Computed values

With DFT-r2SCAN, we obtain for the (10-10) hexagonal ZnNiGd surface in P-62m (Zn-terminated, with ZnNiGd beneath and, on the other side, Ni-terminated, with Gd beneath) an average surface energy of 1.35 J m⁻² and a mean direction-averaged surface stress (tensile positive) of 0.4 N/m.

With DFT-r2SCAN, we obtain for the (100) cubic TaHf3N surface in Pm-3m (Hf2N-terminated, with HfTa beneath) an E_vac − E_F of 3.3 eV.

With r2SCAN with HSE06 band edges, we obtain for substitutional vanadium on the gallium site in CuAu-ordered Ga0.5Al0.5N a full width at half maximum of the emission band at room temperature for hole capture at charge 0 of 0.61 eV.

Calculations on C on Si's site next to C on Si's site in diamond cubic Si in Fd-3m with DFT-r2SCAN yield a binding energy E_b (positive = bound) for C_Si[0] + C_Si[0] ⇌ (C_Si–C_Si)[0] of -1.26 eV.

Calculations on the sulfur self-interstitial in monoclinic SrS2C2N2 in C2/c with DD-RSH-CAM yield a transition level ε(−/2−) measured from the VBM of 4.37 eV and a transition level ε(−/2−) measured down from the CBM of 2.15 eV.

Calculations on the (21-31) surface of B13N2 in R-3m (ending in 2 B over B) with DFT-r2SCAN yield an E_vac − E_F of 4.5 eV.

Calculations on a vacant oxygen site in triclinic Hf2ON2 in P1 (at (0.52, 0.99, 0.7), Wyckoff 1a) with DD-RSH-CAM (remark: further charges may be stable) yield a transition level ε(2+/+) measured from the VBM of 2.06 eV, a transition level ε(2+/+) measured down from the CBM of 1.49 eV, a transition level ε(+/0) measured from the VBM of 2.46 eV and a transition level ε(+/0) measured down from the CBM of 1.10 eV.

With r2SCAN+rVV10 with HSE06 band edges, we obtain for substitutional nitrogen on the oxygen site in triclinic Sb2S6O21 in P-1 (2i site at (0.38, 0.09, 0.09)) a no-phonon line energy for electron trapping by the defect in charge state 0 of 4.57 eV, a lattice reorganization energy λ (e⁻ capture, initial q = 0) of 1.88 eV, a mean energy of the phonons coupled to electron capture by a center of charge 0 of 81 meV, a classical electron capture barrier for charge state 0 of 0.97 eV, a peak emission energy E_em for electron capture at charge 0 (if radiative) of 2.69 eV and a 300 K emission peak width (FWHM) for capture of a CBM electron by the 0 charge state of 0.96 eV.

With r2SCAN with HSE06 band edges, we obtain for interstitial hydrogen in monoclinic Cs3YP2O8 in P2_1 (in the growth environment that most promotes this defect) a formation energy with the Fermi level at midgap of 1.08 eV.

Calculations on the (001) tetragonal In8CoHo2 surface in P4/mmm (HoIn-terminated, with 2 In beneath) with DFT-r2SCAN yield an E_vac − E_F of 3.7 eV.

With DFT-r2SCAN, we obtain for the (111) surface of TaMnRuRh in F-43m (ending in Mn over Ru and, on the other side, ending in Rh over Ta) an average surface energy of 2.75 J m⁻² and a mean direction-averaged surface stress (tensile positive) of 2.8 N/m.

With DFT-r2SCAN, we obtain for the (101) tetragonal Ag2SmSi2 surface in I4/mmm (Ag-terminated, with Si beneath) an E_vac − E_F of 4.6 eV.

With RPA+ on HSE06's orbitals, we obtain for diffusion of gallium-site zinc via gallium vacancies in wurtzite GaN (q=-4) (remark: The guest and the vacancy have formal charges of one sign, so they may repel, and be kept together only by the definition; this method missed its lab check) a migration energy within the (0 0 1) plane of 2.25 eV.

With DFT-r2SCAN, we obtain for a neutral La vacancy in Li4LaAg5 in P4/mmm (La-rich) (remark: Another defect let the crystal relax to a form that is 5 meV per atom lower, so the crystal may be unstable, though in a metal so small a gain may come from the sampling of k-points) a formation energy E_f of 0.8 eV.

Calculations on C on Hf's site in monoclinic HfO2 in P21/c with r2SCAN with HSE06 band edges yield a ZPL energy for hole capture by the -2 charge state of 4.04 eV, a reorganisation energy λ for hole capture by a centre of charge -2 of 2.79 eV, an avg. phonon energy (h⁺ capture at q = -2) of 45 meV, a lower limit on the Huang–Rhys factor for hole capture by a center of charge -2 of 62.2, a classical activation barrier to radiationless hole capture at a centre of charge -2 of 0.14 eV and a luminescence band maximum for radiative capture of a hole by the defect with charge -2 of 1.25 eV.

With PBE0, we obtain for substitutional magnesium on the boron site in h-BN in P6_3/mmc a transition level ε(+/0) measured from the VBM of 1.35 eV and a transition level ε(0/−) measured from the VBM of 2.22 eV.

Calculations on the (011) surface of Y2AlSi2 in Immm (ending in half a plane of Al over YSi) with DFT-r2SCAN yield an E_vac − E_F of 3.8 eV.

Calculations on a zinc-on-sulfur antisite in 10H-ZnS (at (0, 0, 0.28), Wyckoff 2a) with r2SCAN with HSE06 band edges yield an unpaired electron number in the q = +2 state of 0.00, an unpaired electron number in the q = +1 state of 1, an unpaired electron number in the q = 0 state of 0.00 and an unpaired electron number in the q = -1 state of 1.

Calculations on a vacant bismuth site in half-Heusler BiNiDy with r2SCAN with HSE06 band edges (remark: 4f levels left out) yield a transition level ε(+/0) measured from the VBM of 0.04 eV and a transition level ε(+/0) measured down from the CBM of 0.27 eV.

With DFT-r2SCAN, we obtain for the (001) monoclinic W2Sr3O9 surface in C2/c (Sr-terminated, with 3 O beneath) a scalar surface stress ½ Tr f (positive if tensile) of -0.5 N/m.

With r2SCAN with HSE06 band edges, we obtain for substitutional nitrogen on the oxygen site in triclinic ordered Ga1.5Al0.5O3 in P-1 (Wyckoff position 2i (0.45, 0.35, 0.94), at the chemical potential limit that most favours the defect) (remark: further charges may be stable) a formation energy with the Fermi level at midgap of 2.67 eV.

Calculations on a selenium-on-germanium antisite in cubic K4GeSe4 in P-43n (at (0, 0, 0), Wyckoff 2a) with r2SCAN+rVV10 with HSE06 band edges yield a ZPL energy for hole capture by the -1 charge state of 2.34 eV, a reorganisation energy λ for hole capture by a centre of charge -1 of 0.99 eV, an avg. phonon energy (h⁺ capture at q = -1) of 15 meV, a lower limit on the Huang–Rhys factor for hole capture by a center of charge -1 of 64.7, a classical activation barrier to radiationless hole capture at a centre of charge -1 of 0.46 eV and a luminescence band maximum for radiative capture of a hole by the defect with charge -1 of 1.35 eV.

Calculations on the (001) surface of Sr2Pd2In in C2/c (ending in half a plane of In over Sr) with DFT-r2SCAN yield an E_surf of 0.9 J m⁻².

Calculations on the (01-12) rhombohedral Mg17Y2 surface in R-3m (terminated by a half layer of Mg, with 3 Mg and 3 Mg beneath) with DFT-r2SCAN yield a Mg surface-atom displacement along the outward normal, referenced to the slab center of -0.12 Å.